Computed values

At the r2SCAN level, an O vacancy with 2 H atoms added near the interface between orthorhombic Hf0.5Zr0.5O2(100) and amorphous Al2O3 (within non-crystalline Al2O3, 0.0 Å from interface no. 1) (remark: one site in one model; a lower structure may be missing; not checked against measurements) shows a reaction energy of passivation, atoms exchanged with H2 molecules (negative if exothermic), EF at gap center of orthorhombic Hf0.5Zr0.5O2 of -0.40 eV.
At the r2SCAN level, an O vacancy with added H near the interface of Al2O3 on GaN(0001) (1.1 Å into the amorphous Al2O3 from interface 2, the N face, (000-1), of GaN against Al2O3) (remark: one site in one model; the defect moves or rebonds away from this site; a lower structure may be missing; the passivant doesn't stay bonded at the defect; its depth differs with its charge; not checked against measurements) shows a ΔE(passivation) with H2 molecules as the source or sink of atoms, for εF at midgap in GaN (negative values exothermic) of 0.78 eV.
According to HISS, the H-decorated V_N near the interface between SiO2 and the polar GaN surfaces (at a depth of 1.3 Å in GaN, measured from interface 1 between its Ga face (0001) and SiO2) (remark: one site in one model; the defect moves or rebonds away from this site; includes a wider rearrangement of the stack; an unsure charge correction; its depth differs with its charge; not checked against measurements) has a ΔE(passivation) with H2 molecules as the source or sink of atoms, for εF at midgap in GaN (negative values exothermic) of 0.06 eV.
According to HISS, P_Si + H near the Si2N2O/Si(001) interface (Si side of interface 1, d = 3.5 Å) (remark: one site in one model; includes a wider rearrangement of the stack; an unsure charge correction; not checked against measurements) has a passivation energy E_pass vs. molecular H2 (EF = Ev + Eg/2 of Si, exothermic if negative) of -1.04 eV.
According to r2SCAN, a Ge vacancy with added H near the interface of pseudomorphic Si0.5Ge0.5 on Si(001) (3.5 Å deep in Si0.5Ge0.5, measured from interface 1) (remark: one site in one model; not checked against measurements) has a ΔE(passivation) with H2 molecules as the source or sink of atoms, for εF at midgap in Si0.5Ge0.5 (negative values exothermic) of -0.48 eV.
According to HISS, Pt_Si–H complex near the interface of HfO2/SiO2 on Si0.75Ge0.25(001) strained to Si (distance into Si0.75Ge0.25 from interface 1: 3.1 Å (upper (001) face of Si0.75Ge0.25, SiO2 overlayer)) (remark: one site in one model; not checked against measurements) has a ΔE(passivation) with H2 molecules as the source or sink of atoms, for εF at midgap in Si0.75Ge0.25 (negative values exothermic) of -0.21 eV.
At the HSE06+D3(BJ) level, an O dangling bond (backed by one Si) with added H near the interface of amorphous SiO2 on monolayer MoS2 (within non-crystalline SiO2, 1.1 Å from interface no. 1) (remark: one site in one model; a lower structure may be missing; this method missed its lab check) shows an energy of the passivation reaction with H2 molecules as the atom reservoir, Fermi level at the mid-gap of monolayer MoS2, exothermic < 0 of -2.13 eV.
At the r2SCAN level, N_Si + H near the HfO2/Si(001) interface (2.1 Å below the upper HfO2/Si(001) interface (interface 1), in the Si) (remark: one site in one model; includes a wider rearrangement of the stack; not checked against measurements) shows a passivation energy E_pass vs. molecular H2 (EF = Ev + Eg/2 of Si, exothermic if negative) of -0.78 eV.
According to HSE06, C on As's site with added H near the interface of Al2O3 on As-terminated In0.5Ga0.5As(001) (3.8 Å below the upper Al2O3/As-terminated In0.5Ga0.5As(001) interface (interface 1), in the In0.5Ga0.5As) (remark: one site in one model; not checked against measurements) has a ΔE(passivation) with H2 molecules as the source or sink of atoms, for εF at midgap in In0.5Ga0.5As (negative values exothermic) of -0.88 eV.
According to r2SCAN, an N dangling-bond site backed by two Si with H added, close to the Si3N4/polar-GaN interfaces (N-face (000-1) GaN/a-Si3N4 interface 2, 4.6 Å into the Si3N4) (remark: one site in one model; a lower structure may be missing; not checked against measurements) has a ΔE(passivation) with H2 molecules as the source or sink of atoms, for εF at midgap in GaN (negative values exothermic) of -1.95 eV.
At the r2SCAN level, V_O + 2 H near the a-ZrO2/a-Al2O3 interface (within non-crystalline Al2O3, 0.1 Å from interface no. 1) (remark: one site in one model; includes a wider rearrangement of the stack; a lower structure may be missing; the passivant doesn't stay bonded at the defect; not checked against measurements) shows a passivation energy with respect to molecular H2 for EF at midgap of amorphous ZrO2 (exothermic < 0) of -0.67 eV.
At the HISS level, V_O + 2 H near the a-HfO2/a-SiO2 interface (within non-crystalline HfO2, 1.2 Å from interface no. 1) (remark: one site in one model; a nearby site is lower; a lower state of another sort isn't counted; a lower structure may be missing; the passivant doesn't stay bonded at the defect; not checked against measurements) shows a passivation energy with respect to molecular H2 for EF at midgap of amorphous HfO2 (exothermic < 0) of -0.76 eV.
According to r2SCAN, defect complex of N_O and H near the interface of amorphous Al2O3 on amorphous In3GaZn2O8 (within non-crystalline In3GaZn2O8, 6.9 Å from interface no. 1) (remark: one site in one model; includes a wider rearrangement of the stack; an unsure charge correction; its depth differs with its charge; not checked against measurements) has a passivation energy with respect to molecular H2 for EF at midgap of amorphous In3GaZn2O8 (exothermic < 0) of -1.78 eV.
At the HISS level, V_O + 2 H near the a-Hf0.5Zr0.5O2/a-SiO2 interface (within non-crystalline Hf0.5Zr0.5O2, 1.2 Å from interface no. 1) (remark: one site in one model; a nearby site is lower; a lower state of another sort isn't counted; a lower structure may be missing; the passivant doesn't stay bonded at the defect; its depth differs with its charge; not checked against measurements) shows a passivation energy with respect to molecular H2 for EF at midgap of amorphous Hf0.5Zr0.5O2 (exothermic < 0) of -0.56 eV.
At the r2SCAN level, a •N≡Si2Ga dangling bond with an added H, near the interface of Si3N4 on polar-face Al0.25Ga0.75N (1.1 Å into amorphous Si3N4 from interface 1 (metal-polar Al0.25Ga0.75N(0001)/Si3N4)) (remark: one site in one model; a lower structure may be missing; not checked against measurements) shows a ΔE(passivation) with H2 molecules as the source or sink of atoms, for εF at midgap in Al0.25Ga0.75N (negative values exothermic) of -1.58 eV.
According to HSE06, an O-vacancy–2H complex near the interface of a Si4O5N2 overlayer on Si(001) (within non-crystalline Si4O5N2, 0.6 Å from interface no. 1) (remark: one site in one model; not checked against measurements) has a passivation energy E_pass vs. molecular H2 (EF = Ev + Eg/2 of Si, exothermic if negative) of -1.77 eV.